According to scalar-relativistic r2SCAN, an isolated pair of neutral Zn and Sr atoms (lowest electronic state found, the interaction energy over the bare nuclei's repulsion) (remark: not checked against measurements) has a screening function at an interatomic distance of 1.2 Å of 0.00407, a screening function at an interatomic distance of 1.3 Å of 0.00298, a screening function at an interatomic distance of 1.4 Å of 0.00221, a screening function at an interatomic distance of 1.5 Å of 0.00166, a screening function at an interatomic distance of 1.6 Å of 0.00127 and a screening function at an interatomic distance of 1.8 Å of 0.000787.
According to detailed balance with unit sticking on rev-vdW-DF2, Mo(acac)3(ads) on Mo(110) (acac: acetylacetonate) (remark: this method missed its lab check on binding energies) has a log10 of the desorption rate constant in s⁻¹ at 200 °C of -50.3, a log10 of the desorption rate constant in s⁻¹ at 300 °C of -37.2 and a log10 of the desorption rate constant in s⁻¹ at 400 °C of -28.1.
At the PBEsol on r2SCAN geometries level, Ni on Ru's site in Ru (P63/mmc) (remark: not checked against measurements) shows an impurity formation energy of Ni with μ_Ni = E_bulk(Ni) of 0.43 eV.
According to LAK on r2SCAN geometries, a Ga atom (bonded to 5 O at 1.87 to 2.14 Å) in amorphous InGaZnO4 of low density (5.53 g/cm³) (defect-free, quenched sample 7) (remark: such values missed their lab check; a learned potential made the glass) has a ⁷¹Ga NMR quadrupolar coupling parameter C_Q of -18.9 MHz.
According to r2SCAN+rVV10, monolayer α-In₂Se₃ (tetrahedral side down) sliding over monolayer α-In₂Se₃ (tetrahedral side up) from the AcBbA BcCaB to the AcBbA CaAbC configuration (at -4% biaxial strain, sites lettered from the bottom, anions in capitals) (remark: not checked against measurements; a layer's own planes slip at some shifts, so it may keep its form only by symmetry) has a unit-cell parameter frozen at the single-layer value for the imposed strain of 3.867 Å, a change in the vacuum-to-vacuum electric potential difference, top minus bottom of 16.5 mV, a 2D ferroelectric polarization (half the magnitude of the out-of-plane dipole change per area on switching) of 0.073 pC/m, an interlayer binding energy of 15.64 meV/Å² and a peak interlayer shear stress τ_max of 255 MPa.
According to a mean-field microkinetic model on rev-vdW-DF2 (worse than guessing on published processes), thermal ALD of IrAl on Al/Ir-terminated IrAl(110) from Ir(C2H4)2Cp, then Al(CH3)3, then H2 (doses: 10 Pa for 2 s then 100 Pa for 10 s then 100 Pa for 10 s, with 5 s purges) (remark: this model missed its lab check; the model has no sink for the precursor's carbon, so any that stays limits growth; self-limited growth, with solid C favoured) has a net Al atom uptake per ALD cycle at 300 °C of 2.7 atoms/nm² and a net Ir atom uptake per ALD cycle at 300 °C of 2.0 atoms/nm².
According to detailed balance with unit sticking on rev-vdW-DF2, cyclo[C(CH2)CHCHCHCH] adsorbed on Si-terminated HfSi(210) (axes b < c < a) (remark: this method missed its lab check on binding energies) has a log10 of the desorption rate constant in s⁻¹ at 200 °C of -7.2, a log10 of the desorption rate constant in s⁻¹ at 300 °C of -2.7 and a log10 of the desorption rate constant in s⁻¹ at 400 °C of 0.4.
According to r2SCAN+rVV10, Si-doped zinc-blende AlN (12.5% of cation sites) with 4.17% compensating cation vacancies (stress-free, one quasi-random Al40Si6N48 cell) (remark: not checked against measurements) has a cell parameter a of 4.341 Å.
According to harmonic transition-state theory on r2SCAN+rVV10//rev-vdW-DF2, the reaction Si2H6* → 2 SiH3* on Si-terminated tetragonal MoSi2(112) precovered with 16.9 Si per nm² (1.24 nm² cell) (remark: the same calculation in rev-vdW-DF2 missed its lab check on clean surfaces' barriers; the layer has a lower arrangement that the search missed; the surface itself rearranges; counts from the reactant's rearranged layer) has a log10 of the reaction probability per incident gas molecule at 300 °C of -7.0.
At the rev-vdW-DF2 level, CHC adsorbed on Rh(111) (1.01 nm² cell) (remark: the surface itself rearranges) shows a Φ at 9.9 adsorbates per nm² of 3.72 eV and a Bader net charge per adsorbed species (mean) at 9.9/nm² of -0.39 e.
At the HSE06-D3(BJ)//r2SCAN+rVV10 level, the reaction OH* + AcOH → OAc* + H2O (AcOH = acetic acid) on Cu2O(100) with 5.6 bridging OH per nm² (a model of copper's native oxide) (1.43 nm² cell) (remark: not checked against measurements) shows a ΔEr for forming the adsorbed products from the non-interacting reactants of -0.39 eV, a reaction energy including product desorption, relative to the separated reactants of 0.06 eV and a gaseous product desorption energy of 0.46 eV.
At the r²SCAN level, Hᵢ-Cᵢ in c-Si (charge 0, C1 symmetry, atom: the defect's H, with 1 C as neighbours) shows a largest principal self-force constant with all other atoms frozen of 29.9 eV/Å², a second-largest eigenvalue of the single-atom Hessian (all other atoms frozen) of 4.11 eV/Å², a lowest eigenvalue of the single-atom Hessian (all other atoms frozen) of 3.22 eV/Å² and an EZP(H) − EZP(D) in the harmonic approximation of 85 meV.
According to ωB97M-V/SMD//B3LYP-D4, the ethylenediamine-assisted hydrolysis of the Si–Si bond in the silicon cluster model SiH(SiH₃)₂-SiH₃ in aqueous solution (3 further explicit waters, etchant at 1 mol/L, associative path) (remark: this method missed its lab check) has an electronic energy of the pre-reaction complex with respect to the separated reactants of -29.5 kJ mol⁻¹, an Eel(TS1, Si-O formation) − Eel(separated reactants) of 10.1 kJ mol⁻¹, an electronic energy of adduct IM1 with respect to the separated reactants of -2.7 kJ mol⁻¹, an electronic energy of the second transition state relative to the separated reactants (Si-Si breaks and H transfer) of 26.3 kJ/mol, a relative electronic energy of the second intermediate (bond cleaved, new group at the center, separated reactants set to zero) of 16.8 kJ mol⁻¹ and a ΔE(TS3, H transfer) relative to isolated reactants of 36.0 kJ mol⁻¹.
At the HSE level, an interfacial Ge dangling bond (Si₂Ge back-bonds) at SiO₂ on unstrained Si₀.₂₅Ge₀.₇₅(001) (0.9 Å into the Si0.25Ge0.75 from interface 1, total charge +1, reaction: Ge-H + H on an anion → bare Ge + H2) (remark: one path at one site in one model; the reactants have a lower arrangement; this method missed its lab check) shows an E_initial w.r.t. isolated dangling bond (q = 0) + H₂(g) + hole at the Si₀.₂₅Ge₀.₇₅ VB edge of 0.53 eV.
At the HSE level, Va_O-Va_Mg in periclase (MgO) (charge +1, spin 1/2, about C4v symmetry, nucleus: Mg with 6 O at 2.00 to 2.24 Å, 2.24 Å from the atom with the most spin) shows a CQ(²⁵Mg) of 6.11 MHz, an asymmetry parameter η of 0.00, a spin density integrated over the atom's Voronoi cell of 0.008 electrons, a site-projected net spin of s character (PAW sphere) of -0.002 electrons, a local p-channel spin population (PAW-sphere projection) of 0.001 electrons and an atomic d spin population ρd (PAW sphere) of 0.003 electrons.
At the r2SCAN+rVV10//rev-vdW-DF2 level, the reaction cyclo[C(CH2CH3)(SiH2)CHCHCHCH]* → cyclo[C(CH2CH3)(SiH)CHCHCHCH]* + H* on Ni/Si-terminated NiSi(010) (axes b < a < c) (remark: the same calculation in rev-vdW-DF2 missed its lab check) shows an ETS − EIS, with the adsorbed reactant as initial state of 0.27 eV.